fluorinated α-Al2O3(0001), with 10.2 F per nm², ligand transfer F* + BCl3 → Cl* + BFCl2, which hands Cl to a top Al atom (originally bonded to 2 O and 2 F; already with 1 Cl in place of as many F), 1.37 nm² cell | RPBE//r2SCAN+rVV10 (remark: not checked against measurements; the starting surface has a lower form) | pre-reaction adsorption energy, negative for a bound state 0.43 eV | reaction energy at infinite separation of both reactants and products 0.91 eV | ΔE$_{rxn}$ (separated reactants → adsorbed products, before desorption) 1.04 eV | product desorption energy -0.14 eV
Si$_{2}$H$_{6}$* → SiH$_{3}$SiH$_{2}$* + H* on Cl-precovered, Si-terminated tetragonal MoSi$_{2}$(112) (4.8 Cl/nm²), 1.24 nm² cell | harmonic transition-state theory on optB88-vdW//rev-vdW-DF2 (remark: the same calculation in rev-vdW-DF2 missed its lab check on clean surfaces' barriers; the surface itself rearranges; the layer rearranges into a higher form than its reference, and a lower one may exist; only an estimate, as no saddle converged) | log10(k$_{1}$/s⁻¹), forward step, T = 200 °C 7.2 | log10(k$_{1}$/s⁻¹), forward step, T = 300 °C 8.0 | log10(k$_{1}$/s⁻¹), forward step, T = 400 °C 8.5 | log10 of the reverse rate constant in s⁻¹ at 300 °C, per site at unit coverages 5.0
amorphous Ta2O5 with 4.7 OH per nm², Al atom (in C2H6AlO; bonded to O and C, and to 2 O of the surface) of the adsorbed product of the step O-AlEt2* + H2O → O-AlEt(OH)* + C2H6 (earlier: AlEt3 monomer binds at O-H and loses Et as C2H6), coverage 0.79 per nm² | HSE06 ΔSCF on r2SCAN+rVV10 geometries (remark: not checked against measurements; one small patch, and a learned potential made the glass; the surface is metastable, as it has a lower form; the product may have lower forms) | shift in Al 2p3/2 binding energy from that of Al bonded to 3 C in triethylaluminium vapour -1.51 eV
a-GaZnO (Ga:Zn = 2:1), O atom (bonded to 3 Ga; 2.62 Å from the defect) at an O vacancy (charge +2; the missing O was bonded to 2 Ga and 1 Zn; nearest metals Ga at 2.3 Å, Zn at 2.3 Å, Ga at 2.4 Å, Ga at 3.1 Å and Ga at 3.4 Å) | LAK on r2SCAN geometries (remark: such values missed their lab check; a learned potential made the glass) | oxygen-17 quadrupolar coupling C_Q 6.10 MHz
elementary step CH$_{3}$CCHCCH$_{3}$* → CH$_{3}$CCHCCH$_{2}$* + H* on the Al/Cu-terminated θ-CuAl$_{2}$(101) surface | harmonic transition-state theory on rev-vdW-DF2 (remark: this method missed its lab check on barriers) | log10 of the reverse rate constant in s⁻¹ at 300 °C, per site at unit coverages 5.3
baddeleyite-type hafnium dioxide, substitutional N on the O site adjacent to substitutional Ta on the Hf site, on the O site with 3 Hf neighbours at a mean 2.08 Å, net spin 1 μB at charge +3 and 0 μB at charge +2, in a metastable form at charge +3 | DD-r2SCAN (remark: one charge is never the lowest (negative U); the pair isn't bound at some charges; such barriers missed their lab check, and real ones can be far lower) | activation barrier for capture of an electron at charge +3, Marcus model 2.13 eV
otherwise H-covered diamond(111), reaction NH3(g) → NH2* + H* (dissociative adsorption) at two neighbouring top atoms (bare C and bare C), 0.88 nm² cell | r2SCAN+rVV10 | length of the newly formed N-C bond in the product 1.47 angstrom | length of the newly formed H-C bond in the product 1.10 angstrom
a-Al$_{2}$O$_{3}$/β-Ga$_{2}$O$_{3}$($\bar{2}$01), Al atom (bonded to 5 O at 1.76 to 2.04 Å; 3.2 Å from the defect's centre; 3.8 Å into the amorphous Al2O3 from the interface) at an O vacancy (charge +2; 1.9 Å into the amorphous Al2O3 from the interface) in a stack | r2SCAN ΔSCF on HSE06 geometries (remark: atoms' shifts narrowly missed their lab check; one small model of the interface; the glass has partly ordered; the frozen core made Al's shifts 12% off in test molecules) | E$_{B}$(Al 2p, with defect) − E$_{B}$(Al 2p, same atom without defect) 1.45 eV
Al(N(CH$_{3}$)$_{2}$)F$_{2}$* → Al(N(CH$_{3}$)$_{2}$)F* + F* on the Al/Ru-terminated RuAl(110) surface | harmonic transition-state theory on optB88-vdW//rev-vdW-DF2 (remark: the same calculation in rev-vdW-DF2 missed its lab check on barriers) | log10(k$_{1}$/s⁻¹), forward step, T = 200 °C 5.3 | log10(k$_{1}$/s⁻¹), forward step, T = 300 °C 6.7 | log10(k$_{1}$/s⁻¹), forward step, T = 400 °C 7.8 | log10 of the reverse rate constant in s⁻¹ at 300 °C, per site at unit coverages 11.5 | log10 of the reaction probability per gas-surface collision at 300 °C 0.0
a-GaZnO (Ga:Zn = 1:5), O atom (bonded to 1 Ga and 2 Zn; 2.75 Å from the defect) at an O vacancy holding one H (charge -1; as H on metal; the missing O was bonded to 4 Zn; nearest metals Zn at 1.6 Å, Zn at 1.7 Å, Zn at 1.7 Å, Zn at 2.2 Å and Zn at 3.5 Å) | r2SCAN (remark: not checked against measurements; a learned potential made the glass; metals trap two of the electrons, and in HSE06 such forms are almost never as stable as charge +1; without the cell's charged background, about 0.2 eV higher per unit of positive charge; with the core hole its sign may differ) | initial-state O 1s core-level shift (CLS) from the mean O binding energy in the defect-free film -0.48 eV | initial-state O 1s core-level binding energy shift relative to the same atom in the defect-free structure -0.28 eV
alpha-Ga2O3 (R-3c), N on O's site, charge +5, N relaxed off the site, like an interstitial beside a vacancy, no free-carrier scattering, 1e20 defects/cm³, averaged over directions | PBEsol (partly with r2SCAN force constants) + T-matrix and Boltzmann transport (remark: the same calculation in r2SCAN missed its lab check on dopants that give free carriers; the defect's scattering is probably a little low) | phonon thermal conductivity at 200 K 13.6 W/m·K | phonon thermal conductivity at 400 K 7.73 W/m·K | phonon thermal conductivity at 600 K 5.63 W/m·K
c-boron nitride, substitutional Be on the B site adjacent to substitutional Mg on the B site, charge -1, spin 1/2, about Cs symmetry, nucleus: Be with 4 N at 1.64 to 1.67 Å, part of the defect, 1.64 Å from the atom with the most spin | PBEsol on HSE06 geometries | isotropic hyperfine coupling constant for ⁹Be 2.95 MHz | ⁹Be dipolar HFC constant A$_{dip}$ (A∥ = A$_{iso}$ + 2A_dip) -0.60 MHz | C$_{Q}$(⁹Be) 0.54 MHz | net unpaired spin inside the atomic Voronoi polyhedron 0.009 electrons
tetragonal BaTiO3 (P4mm), Pd on Ti's site | r2SCAN with HSE06 band edges (remark: the perfect host is probably unstable at 0 K; less sure for a partly filled d or f shell; the host's gap is unsure) | (0/-) defect level above the top of the valence band 1.79 eV | (0/-) defect level below the bottom of the conduction band 1.52 eV | (-/2-) defect level above the top of the valence band 2.05 eV | (-/2-) defect level below the bottom of the conduction band 1.26 eV
hydroxylated h-La$_{2}$O$_{3}$(0001) with 10.0 OH nm⁻², O atom (in C2H3O2; bonded to C, and to La of the surface; accepting an H bond from O) of the adsorbed product of the step OH* + AcOH → OAc* + H2O, coverage 0.83 per nm² | HSE06 ΔSCF on r2SCAN+rVV10 geometries (remark: not checked against measurements; one of several forms of this termination; the surface is metastable, as it has a lower form; the product may have lower forms; a little less sure, as it converged slowly) | O 1s binding energy minus that of O bonded to C in gaseous AcOH -2.50 eV
baddeleyite (zirconium oxide), substitutional Ni on the Zr site, charge +1, spin 1/2, about C1 symmetry, nucleus: O with 3 Zr at 2.05 to 2.19 Å, 2.83 Å from the atom with the most spin | r2SCAN on HSE06 geometries (remark: a lower, rearranged state exists; in a test radical the isotropic part was over 25% off the all-electron value) | ¹⁷O isotropic hyperfine coupling constant -7.65 MHz | ¹⁷O dipolar hyperfine coupling T (A∥ = a$_{iso}$ + 2T) -6.75 MHz
GaSb (gallium(III) antimonide), Ga vacancy defect adjacent to a Sb vacancy defect, charge 0, atom: Sb with 4 Ga at 2.62 to 2.69 Å, 4.4 Å from the defect | HSE06 ΔSCF on r2SCAN geometries (remark: such values missed their lab check, which had only other elements; one k-point can split like atoms by about 0.3 eV) | binding-energy shift of the Sb 3d photoemission peak from its position in the defect-free material 0.25 eV